Calculated properties

We ran r²SCAN on In2AsP(001) contacted by Mo and found that its interface energy is 0.690 J/m².

When Cd2SeTe(110) contacted by ScSi is calculated with r²SCAN, the interface energy is -0.520 J/m².

We ran r²SCAN on Os on BeTe(110) and found that its interface energy is 2.33 J/m².

When PtGa2 on InP(110) is calculated with r²SCAN, the interface energy is 0.733 J/m².

When Sc on ZnTe(001) is calculated with r²SCAN, the interface energy is -1.19 J/m².

When BAs(001) contacted by Ba is calculated with r²SCAN, the interface energy is -2.62 J/m².

We ran r²SCAN on InGaAs2(001) contacted by Ti5Ge3 and found that its interface energy is 0.230 J/m².

When CdZnTe2(001) contacted by IrSi is calculated with r²SCAN, the interface energy is 1.46 J/m².

When ZnTe(110) contacted by NiSi2 is calculated with r²SCAN, the interface energy is 1.14 J/m².

When InGaP2(001) contacted by Cd is calculated with r²SCAN, the interface energy is 0.517 J/m².

When Sn on CdS(0001) is calculated with r²SCAN, the interface energy is 0.372 J/m².

We ran r²SCAN on CdSe(000-1) contacted by Na and found that its interface energy is -2.70 J/m².

We ran r²SCAN on BP(110) contacted by TaC and found that its interface energy is 1.26 J/m².

When SiGe(110) contacted by TaGe2 is calculated with r²SCAN, the interface energy is 1.09 J/m².

We ran r²SCAN on Si(111) contacted by PtSi, with Li segregation and found that its interface energy is 0.498 J/m².

We ran r²SCAN on NbSi2 on SiGe(001) and found that its interface energy is 1.56 J/m².